Crystal  Symmetry  System  Functional  Calculated electronic band gap [eV]  expt.
alpha-MgH2  P42/mnm  -  AM05  3.5  -
marcasite-type FeSe2  Pnnm, no. 58  -  HSE  1.4  band gap 0.9 eV
face-centered cubic Au  -  biaxially strained by -1.5% in the (110) plane  PBE+SOC  0.0  unstrained Au (Fm-3m): band gap 0 eV (a metal, no gap)
LiPt3  Pm-3m, no. 221  -  SCAN  0.0  -
ScAuGe  P63mc, no. 186  biaxially strained by -3% in the (0001) plane  GGA-PBEsol  0.0  -
Hf4CN2  I4/mmm  -  GGA-PBEsol  0.0  -
BN  Fmm2  +0.5% biaxial strain in the (010) plane  HSE  4.6  unstrained BN (hexagonal (α-BN), P63/mmc): band gap 6.0 eV (approximate)
ordered HgS0.5Te0.5  P-4m2, no. 115  keeping the Cd2STe lattice  GGA-PBE  0.0  -